Calculated properties

Task: estimate the MEAM (force field) result for diamond (C) (-2% (001) biaxial strain).
Answer: E_strain 8.838 meV atom⁻¹ and half-trace of the in-plane stress tensor (compression negative) -12.72 GPa

Q: What does r2SCAN+rVV10 give for PbBr2 (Cmce) (+3% biaxial strain in the (001) plane)?
A: The E_strain is 5.421 meV atom⁻¹ and the half-trace of the in-plane stress tensor (compression negative) is 0.807 GPa.

Q: What does rigid-ion Morse (force field) give for tetragonal TiCaO3 (I4/mcm) (+2% (001) biaxial strain)?
A: The E_strain is 7.352 meV atom⁻¹ and the half-trace of the in-plane stress tensor (compression negative) is 5.063 GPa.

Q: What does PET-OMat-S (machine-learned potential) give for Mn4N (Pm-3m) (+2.4% biaxial strain in the (111) plane, other dimensions held)?
A: The E_strain is 13.06 meV atom⁻¹ and the half-trace of the in-plane stress tensor (compression negative) is 6.879 GPa.

Task: estimate the MACE-MPA-0+D3(BJ) (machine-learned potential) result for Ge3Si3N8 (Pm) (+2.25% biaxial strain in the (001) plane).
Answer: E_strain 13.39 meV atom⁻¹ and half-trace of the in-plane stress tensor (compression negative) 8.035 GPa

Q: What does MACE-MPA-0 (machine-learned potential) give for HfV2Si (Fm-3m) (ε_[001] = +3%, uniaxial)?
A: The E_strain is 1.533 meV atom⁻¹ and the stress along the uniaxial loading direction (positive for tension) is 0.990 GPa.

Task: estimate the PBE+D3(BJ) result for Hg2PI (R3m) (ε_[11-20] = -1.2%, uniaxial).
Answer: E_strain 0.347 meV atom⁻¹ and stress along the uniaxial loading direction (positive for tension) -0.371 GPa

Q: What does PBE+D3(BJ) give for 1T-SnSe2 (P-3m1) (shear strain of +6.75% between the [11-20] and [1-100] directions)?
A: The E_strain is 13.72 meV atom⁻¹ and the σ_shear is 2.556 GPa.